Simulation summary

r²SCAN gives SrMg3TiN4 (Cm) a d$_{NN}$(Ti–N) of 1.89 Å, a d$_{NN}$(Mg–N) of 2.01 Å and a d$_{NN}$(Sr–N) of 2.70 Å.
r²SCAN predicts that Ru$_2$WAl (Fm$\bar{3}$m, #225) has a σ$_{abs}$/V for a small spherical nanoparticle in water at λ = 400–700 nm of 4.6 μm²/μm³ and a σ$_{abs}$/V for a small spherical nanoparticle in water at λ = 700–1350 nm of 4.2 μm²/μm³.
r²SCAN gives Co$_4$InAs$_3$ (Imm2, #44) a ΔE$_f$ of -0.13 eV per atom.
r²SCAN predicts that Ag$_2$Ga$_2$TeS$_3$ (C2, #5) has a V$_{zz}$ at the Te nucleus of -29.0 ×10²¹ V/m² and a η$_Q$(Te) of 0.81.